C₈H₂₀Br₂CoO₆ (space group P-1, triclinic) by r2SCAN+rVV10 -> T_C 0.25 K, magnetic transition temperature (MFA) 0.71 K, Weiss constant θ 0.71 K, energy width of the spin-wave spectrum 0.30 meV
LaSc5Ru6 (space group Immm) by r²SCAN -> wavelength of the dip in reflectivity 440 nm, R_min at the reflectivity dip 41 %
PuSeI (space group Pmmn, orthorhombic) by r2SCAN+rVV10 -> magnitude of the Pu spin magnetic moment with spin-orbit coupling 4.64 μ_B
SrBeHf2N4 (space group Cmcm) by r2SCAN+SOC -> valence-band spin-splitting energy 0.00 meV, coefficient α of the SOC-induced valence-band spin splitting 0.00 eV Å, spin splitting Δ_CB 0.00 meV, conduction-band spin-splitting constant α 0.00 eV Å
Ca₃Al₂Se₆O₁₈ (space group R-3c, rhombohedral) by HSE06 -> computed minimum vertical gap between the valence and conduction bands 5.36 eV, computed band gap including spin-orbit coupling 5.31 eV
Li7Ti5O12 (space group P1) by r2SCAN+U -> saturation magnetisation μ_0M_s 0.16 T
SnIn₄Pd₃Ba₂ (space group P-4m2, tetragonal) by r²SCAN -> shortest Pd–In distance 2.71 angstrom, shortest In–Sn distance 2.88 angstrom, shortest Ba–In distance 3.59 angstrom
SnBa₂AsP (space group P2₁/m, monoclinic) by r2SCAN+rVV10 -> CBM effective mass 0.50 m0